Calculated properties

When CaZn(110) surface in Pm3̄m (20.4 Å thick film) is calculated with PBEsol, the surface energy γ is 0.73 J/m2.
When the point defect Pb_In in In₂V₂O₇ in C2/m (with 25% lead) is calculated with AM05, the net spin magnetization integrated over the cell is 2.999 μB and the maximum spin magnetic moment on a single atom is 0.812 μB.
We ran HSE06 on Sc₅Ru₄Ga(110) surface in P4/mmm (9.1 Å thick film) and found that its workfunction is 3.97 eV.
We ran r2SCAN on Ta₆MnFeIr₈ in Immm and found that its average DOS within approximately ±0.4 eV of the Fermi level is 0.521 states/eV per atom, its electron spin polarization in an energy window around EF is 2.81 %, its maximum spin magnetic moment on a single atom is 2.900 μB and its ΔE_mix vs. Cmmm Ta₃MnIr₄ and Cmmm Ta₃FeIr₄ is 0.687 meV atom⁻¹.
We ran HSE06 on the point defect Bi_Sn in Zr₅BSn₃ in P6₃/mcm (sublattice concentration 1/12) and found that its average DOS within approximately ±0.4 eV of the Fermi level is 0.490 states/eV per atom.
When MgFe₂(101̄0) surface in P6₃/mmc (4.1 Å thick film) is calculated with HSE12 (remark: doubtful: it includes the strain energy of another functional's geometry), the surface energy γ is 1.19 J/m2.
We ran vdW-DF2 on the (100) surface of MgHgS2 in Pna21 (7.1 Å film) and found that its electron affinity is 4.18 eV.
When a neutral Al-on-Y antisite (4-fold site) in Y5InAl2 in Fmmm (32-atom cell, from the pure elements) is calculated with PBEsol, the defect formation energy is -0.17 eV.
When the point defect Bi_Mo in MoN in P3m1 (sublattice concentration 1/18) is calculated with r2SCAN+SOC (remark: doubtful: it includes the strain energy of another functional's geometry), the substitution energy E_sub is 5.27 eV.
We ran PBEsol on Sc2Co3Ga in P63/mmc and found that its volume is 13.6 Å^3/atom.
We ran optB86b-vdW on ordered Pd₃Al₀.₅In₀.₅ in Fm3̄m and found that its average DOS within approximately ±0.4 eV of the Fermi level is 0.763 states/eV per atom.
We ran r2SCAN on Co₂Ag₂Cu(001) surface in C2/m (16.6 Å thick film) and found that its total magnetic moment per atom is 0.76 μB per atom.